Q: What does detailed balance with unit sticking on optB88-vdW//rev-vdW-DF2 give for SiHCl3 adsorbed on Si-terminated Mo5Si3(110) (remark: the same calculation in rev-vdW-DF2 missed its lab check on binding energies)?
A: The log10 of the rate constant for desorption in s⁻¹ at 200 °C is 11.3, the log10 of the rate constant for desorption in s⁻¹ at 300 °C is 12.0 and the log10 of the rate constant for desorption in s⁻¹ at 400 °C is 12.4.

Q: What does rev-vdW-DF2 give for TiBr₂ (space group P3̄m1) (remark: not checked against measurements; has imaginary modes; open d shells are described poorly without a U)?
A: The enthalpy of formation at 298 K from solid Ti and Br₂ gas at 1 bar (harmonic approximation) is -1.274 eV/atom.

Task: estimate the RPBE//r2SCAN+rVV10 result for bare TiN(100) following oxygen adsorption, 16.8 × 10¹⁴ cm⁻² O added (0.71 nm² surface cell) (remark: a rebuilt layer, which a real surface needn't reach; the slab may be too thin).
Answer: work function Φ 4.36 eV and work function change relative to the unmodified surface 1.73 eV

Q: What does r2SCAN+rVV10 give for the reaction NH2* + H2S → SH* + NH3 (surface group's replacement) on (101̄0) face of AlN with all outermost Al singly NH₂-terminated and all outermost N singly H-terminated (0.93 nm² supercell)?
A: The Δμ⊥ per cell after the step vs. the surface before it (positive outward, any gas product removed) is -0.23 e Å.

Task: estimate the r2SCAN+rVV10 result for tetragonal (P42/nmc) Hf0.5Zr0.5O2 with La on 6.25% of the cation sites, Ti on 3.12% of the cation sites and compensating vacancies on 1.56% of the O sites (stress-free, one quasi-random Zr15Hf14La2TiO63 cell).
Answer: mean net Bader charge of La 2.15 e, mean net Bader charge of Hf 2.73 e, mean net Bader charge of Zr 2.69 e, mean net Bader charge of Ti 2.30 e and mean net Bader charge of O -1.35 e

Task: estimate the HSE06 result for O-site N in amorphous In-Zn mixed oxide ([In]:[Zn] = 1:3) (site: O, original coordination: 4 Zn (1.92, 1.96, 1.99, 2.02 Å)) (remark: a learned potential made the glass; not checked against measurements, and a related check on crystals missed; a single hole may be bound too weakly; one site in one model).
Answer: effective correlation energy U -0.22 eV

Task: estimate the r2SCAN+rVV10 result for the reaction O-[C4H12NSi]* + MoCl5 → O-MoCl4* + [C4H12NSi]Cl* at a full inhibitor layer of bis(dimethylamino)dimethylsilane (bound by SiMe2(NMe2)2 + H* → SiC4H12N* + C2H7N; 2.0 per nm²), less one molecule per cell, on a-TiO₂ with a surface OH coverage of 4.1 per nm² (1.46 nm² supercell) (remark: not checked against measurements; an unconfirmed saddle; one patch of a glass that a learned potential made).
Answer: transition-state energy referenced to the reactants at infinite separation 0.13 eV and Ea from the adsorbed state 1.67 eV

Task: estimate the r2SCAN-D4//PBE0-D3(BJ) result for the gas-phase reaction BH2(iPr) → BH3 + propene (remark: the same calculation in ωB97M-V missed its lab check; the saddle lies below the separated products).
Answer: enthalpy of activation at 298 K (one step) 59.1 kJ mol⁻¹

Q: What does HSE06 on r2SCAN geometries give for an O atom (bonded to 2 In and 1 Ga at 1.89 to 2.12 Å) in amorphous In-Ga-Zn oxide (In:Ga:Zn = 2:2:1) (defect-free, quenched sample 5) (remark: such values missed their lab check; a learned potential made the glass)?
A: The ¹⁷O QCC (C_Q) is 5.08 MHz.

Q: What does HSE06 give for an arsenic-on-nitrogen substitution (As_N) in β-Si₃N₄ (space group P6₃/m) (charge -1, spin 1/2, on the N site with 3 Si at a mean 1.74 Å, about C1 symmetry, nucleus: As with 3 Si at 2.15 to 2.25 Å, part of the defect, 2.25 Å from the atom with the most spin) (remark: this charge is never the stable one)?
A: The ⁷⁵As NQCC is 48.5 MHz, the asymmetry of the EFG tensor is 0.88, the integrated spin magnetization in the atom's Voronoi volume is 0.005 electrons and the l = 1 component of the spin population in the atom's PAW sphere is 0.002 electrons.

Task: estimate the a mean-field microkinetic model on rev-vdW-DF2 (worse than guessing on published processes) result for the thermal ALD process for Mo₃Si with MoCl₄ as the first precursor and SiH₃CH₃ as the second reactant on Si-terminated Mo₃Si(110) (doses: 10 Pa for 2 s then 100 Pa for 10 s, with 5 s purges) (remark: this model missed its lab check; saturation is unsure, as dense layers rebuild the surface; self-limited growth, off the film's composition, with solid C favoured; not yet steady).
Answer: net growth per cycle of molybdenum at a deposition temperature of 100 °C 1.7 atoms/nm² and net growth per cycle of silicon at a deposition temperature of 100 °C 0.028 atoms/nm²

Q: What does PBEsol + non-self-consistent spin-orbit coupling on rescaled r2SCAN geometries give for a free-standing 1.69 nm diameter [110] nanowire of Ir (space group Fm-3m) (43 atoms per repeat, 300 K, current along the wire) (remark: not checked against measurements; the k-mesh may miscount a channel)?
A: The ballistic electrical conductance for a chemical potential shift of -0.2 eV is 38.4 G₀, the ballistic electrical conductance for a chemical potential shift of -0.1 eV is 38.4 G₀, the ballistic electrical conductance for a chemical potential shift of +0.1 eV is 37.2 G₀ and the ballistic electrical conductance for a chemical potential shift of +0.2 eV is 36.4 G₀.

Q: What does r2SCAN-D4//ωB97X-D3(BJ) give for the gas-phase dissociative electron attachment e⁻ + SnMeI → SnI⁻ + CH3 (remark: not checked against measurements)?
A: The reaction threshold energy from thermochemistry at 0 K is 0.51 eV.

Task: estimate the rev-vdW-DF2 result for the reaction cyclo[CH(SiCl2)CHCHCHCH]* → cyclo[CH(SiCl)CHCHCHCH]* + Cl* on Ni/Si-terminated NiSi(111).
Answer: Si-Cl bond length in the transition state (breaking bond) 3.17 Å, transition-state imaginary-mode wavenumber with immobile slab atoms, sign dropped 39 cm-1, net Bader charge of the adsorbate at the transition state -1.47 e and ZPE(TS) − ZPE(reactant state) 0.00 eV

Q: What does r²SCAN give for an O atom (bonded to 3 In and 1 Ga; 2.38 Å from the defect) at interstitial H (charge -1; as H on metal; nearest metals In at 1.7 Å, In at 2.4 Å, In at 3.1 Å, Zn at 3.3 Å and Zn at 3.6 Å) in amorphous In-Ga-Zn oxide (In:Ga:Zn = 4:2:3) (remark: such values missed their lab check; a learned potential made the glass; usually not the lowest form at this charge)?
A: The ¹⁷O QCC (C_Q) is -3.14 MHz and the asymmetry ηQ of the quadrupole coupling tensor is 0.77.

Q: What does r2SCAN+rVV10 give for a pseudomorphic Re overlayer on bare θ-TaN(0001)-Ta (θ = 1 ML) (remark: the slab's magnetism may be an artefact)?
A: The work function Φ is 4.66 eV, the shortest interfacial bond length to substrate Ta is 2.53 Å, the mean Bader charge per first-layer atom is -0.52 e, the layer-resolved Hirshfeld spin moment per atom of the top layer, absolute value is 0.00 Bohr magnetons and the first moment of the top layer's d-projected DOS relative to EF is -0.61 eV.

Task: estimate the rev-vdW-DF2//r2SCAN+rVV10 result for the reaction N-H* + AlMe3 → N-AlMe2* + CH4 (first ligand exchange) on Si(100)-2×1 surface with one NH₂ and one H per dimer and all NH₂ groups aligned on one side of the row (1.18 nm² supercell) (remark: not checked against measurements).
Answer: pre-reaction adsorption energy (negative = energetically favorable) -1.28 eV, reaction energy from separated reactants to separated products -1.23 eV, ΔE from infinitely separated reactants to infinitely separated products for the best of the sites tested -2.03 eV, reaction energy from isolated reactants to adsorbed products (before desorption) -1.41 eV and energy change on desorption of the product molecule (adsorbed → gas) 0.18 eV

Q: What does r2SCAN-D4//PBE0-D3(BJ) give for the gas-phase reaction WCp2H2 → WCpH2 + Cp (remark: not checked against measurements; a ground state's spin is unsure)?
A: The BDE_298 is 510.0 kJ mol⁻¹.

Task: estimate the r2SCAN+rVV10 result for SiH2Cl2 adsorbed on Si0.5Ge0.5(100)-(2×1), with one H on each dimer atom (1.22 nm² cell) (remark: one random arrangement of the alloy).
Answer: supercell dipole moment change due to adsorption, positive when the positive end points to the vacuum -0.15 e Å, zero-point vibrational energy correction to E_ads 0.01 eV and harmonic-limit adsorption entropy at 250 °C, 1 bar -144 J/(mol K)

Task: estimate the rev-vdW-DF2//r2SCAN+rVV10 result for the removal of one surface atom as Cu(g) on initially bare Cu(100), after adsorbing 11.8 O per nm² (1.01 nm² cell) (remark: not checked against measurements; a rebuilt layer, which a real surface needn't reach; an upper bound).
Answer: removal energy at the easiest site found, with any ligands taken from the surface 3.67 eV

Q: What does r2SCAN+rVV10 with HSE06 band edges give for an aluminum-on-molybdenum substitution (Al_Mo) in 2H-MoS₂ (remark: the carriers may be the host's own; this method missed its lab check)?
A: The acceptor ionization energy (0/-1) is 0.43 eV and the (0/-1) acceptor level below the conduction band is 1.05 eV.

Task: estimate the B3LYP-D4/C-PCM with no outer waters result for the dication [Sc(NH₃)(OH)(H₂O)₄]²⁺ in water (octahedral coordination, spin singlet).
Answer: O-H bond distance (most positive H) 0.971 Å, zero-point vibrational energy (ZPVE) 382.2 kJ mol⁻¹ and number of atoms coordinated to Sc 6

Task: estimate the r2SCAN-D4//ωB97X-D3(BJ) result for the gas-phase dissociation AcOEt → CH3CHOC(O)CH3 + H (parent molecule: ethyl acetate) (remark: not checked against measurements).
Answer: 0 K bond dissociation energy 3.86 eV

Q: What does harmonic transition-state theory on RPBE//rev-vdW-DF2 give for the bond-breaking step that turns adsorbed CH₃CH₂CH₃ into adsorbed CH₃CH₂CH₂ plus hydrogen adatom on Al/Sc-terminated Al₃Sc(111) (remark: the reactant is unbound in this method, so this means little)?
A: The 200 °C forward rate constant, log10(k/s⁻¹) is -3.3, the 300 °C forward rate constant, log10(k/s⁻¹) is -0.7 and the 400 °C forward rate constant, log10(k/s⁻¹) is 1.2.

Task: estimate the LAK on r2SCAN geometries result for an O atom (bonded to 1 Ga and 2 Zn; 3.36 Å from the defect) at interstitial H (charge -1; as a hydroxyl; nearest metals Zn at 2.4 Å, Zn at 2.5 Å, Ga at 2.5 Å, Zn at 2.8 Å and In at 3.1 Å) in amorphous InGaZnO_x (In/Ga/Zn molar ratio 1/3/2) (remark: such values missed their lab check; a learned potential made the glass; metals trap two of the electrons, and in HSE06 such forms are almost never as stable as charge +1; includes a lasting rearrangement of the glass).
Answer: ¹⁷O QCC (C_Q) 3.12 MHz

Q: What does CCSD(T)//ωB97X-D3(BJ) give for the gas-phase dissociative ionization e⁻ + SiH2MeCl → SiH2Cl + CH3⁺ + 2 e⁻ (remark: not checked against measurements)?
A: The reaction threshold energy from thermochemistry at 0 K is 13.68 eV.

Task: estimate the HSE06 + Boltzmann transport with a constant mean free path result for C14 HfAl₂ (space group P6₃/mmc) (r2SCAN-optimized geometry) (remark: the same calculation in r2SCAN missed its lab check; a component's sign depends on the scattering that is assumed).
Answer: low-field ordinary Hall constant at 295 K for a field applied along the a direction (positive if hole-like) 16.6 ×10⁻¹⁰ m³/C, normal Hall coefficient at 295 K in a weak magnetic field parallel to c (negative for n-type conduction) 0.139 ×10⁻¹⁰ m³/C and directional mean of the ordinary Hall coefficient for ωcτ ≪ 1 at 295 K (RH < 0 for electrons) 11.1 ×10⁻¹⁰ m³/C

Q: What does RPBE//rev-vdW-DF2 give for the reaction Rh(CH2CHCHCH2)Cp(g) + 9 NH3(g) → Rh(s) + 9 HCN(g) + 29/2 H2(g) (remark: this method missed its lab check, putting depositions too far uphill)?
A: The reaction energy (electronic) is 17.03 eV, the Gibbs reaction energy at 200 °C, all gases at 1 bar each is 5.10 eV, the Gibbs reaction energy at 300 °C, all gases at 1 bar each is 3.31 eV and the Gibbs reaction energy at 400 °C, all gases at 1 bar each is 1.47 eV.

Q: What does rev-vdW-DF2 give for PF₃ on the (0001) surface of ruthenium?
A: The ΔE_ZPE upon adsorption is 0.05 eV, the net charge of the adsorbed species by Bader analysis is -0.08 e, the adsorbate-induced work function change, one adsorbate per 1.02 nm² is 0.17 eV and the highest harmonic wavenumber of the adsorbate is 802 cm-1.

Q: What does RPBE give for O at the coincidence interface of Ir(111) with N-terminated WC-type TaN(0001) (one solute atom per 1.02 nm², matched at 16:13 surface cells, rotated by 13.9°, TaN strained by 2.7% and 2.7%) (remark: the same calculation in r2SCAN missed its lab check; an idealized interface, with no sites tried inside the TaN; the fracture surfaces are metastable)?
A: The effect of solute on work of separation, per solute atom, Rice-Wang (positive = cohesion-enhancing, negative = embrittling), Ir-side fracture surface carrying the solute is -1.99 eV.

Task: estimate the TASK on r2SCAN geometries result for Si₃Ge:Sb (P-4m2, [Sb] = 2.5×10²⁰ cm⁻³, 2.08% of Ge sites) (neutral dopants arranged periodically in an ordered alloy, fixed undoped r2SCAN cell, without spin-orbit interaction) (remark: the same calculation in HSE06 missed its lab check).
Answer: computed dopant-induced band-gap change ΔEg between host-derived band edges -0.050 eV

Task: estimate the CCSD(T)//PBE0-D3(BJ) result for the gas-phase reaction TiCp(OMe)3 + NH3 → Ti(NH2)(OMe)3 + CpH (remark: not checked against measurements; the barrier from the reactants' complex may be much higher).
Answer: HTS − ΣH(separated reactants) at 298 K, one step 127.9 kJ mol⁻¹